According to r2SCAN, a neutral N vacancy defect in EuBN (Cmcm, no. 63) has a total magnetic moment change ΔM upon vacancy formation of 0.79 μ_B.
At the HSE06 level, Hf2ZrN4 (Fd-3m) shows a calculated minimum vertical gap between the valence and conduction bands of 2.01 eV and a calculated E_gap with SO coupling of 1.79 eV.
According to r²SCAN+U, Y16VMo15O48 (P-1, no. 2) has a formation energy from the elements of -2.98 eV/atom.
At the r²SCAN+rVV10 level, V2O3(OH)2 (C2/m, no. 12) shows an energy barrier for interlayer sliding of 20.08 meV/Å² and a sliding energy barrier (higher value if there are two interlayer gaps) of 20.08 meV/Å².
At the r2SCAN level, the (0 1 0) face of Re2FeSi (Imm2, no. 44) shows a surface energy per unit area of 2.50 J/m2.
According to RPBE, Zr3TaN2 (Cmcm, no. 63) has a RPBE adsorption energy of H of -1.038 eV.
At the r²SCAN+rVV10 level, HgSiF6 (R-3, no. 148) shows a volume per atom of 12.0 Å³ per atom.
At the HSE06 level, LiSO3F (C2/m) shows a calculated minimum vertical gap between the valence and conduction bands of 8.20 eV.